* gold gallium tin antimonide (Au7GaSn2Sb2) (space group I4/mmm), neutral Sn-on-Au antisite defect (Sn_{Au}) (6-fold site), 24 atoms per supercell, pure elements as reference: DFT-PBEsol (remark: doubtful) defect formation energy 0.31 eV
* lutetium scandium tantalum oxide (LuScTa2O8) (space group C2), neutral vacancy on the Ta sublattice (V_{Ta}) (site 1 of 2), 24 atoms per supercell, pure elements as reference: DFT-r2SCAN defect formation energy 17.68 eV
* intermetallic IrIn5 (space group I4/mcm), neutral vacancy on the Ir sublattice (V_{Ir}), Ir-rich limit, 24-atom supercell: TM (remark: doubtful: it includes the strain energy of another functional's geometry) defect formation energy 1.46 eV
* barium iron tantalum oxide (Ba2FeTaO6) (space group P4/mmm), neutral vacancy on the O sublattice (V_{O}) (next to 2 Fe), 30 atoms per supercell, pure elements as reference: DFT-HSE06 (remark: not the ground state; doubtful: it includes the strain energy of another functional's geometry) defect formation energy 3.95 eV